formula  symmetry  method  calculated lowest direct bandgap [eV]
CuVO$_3$  Cmcm, #63  hybrid DFT (HSE06)  1.02